NaMnF4 in C2/m (start: HSE06) was studied in DFT (HSE06), where its band gap of the HSE06 run from which G0W0 starts equals 4.10 eV.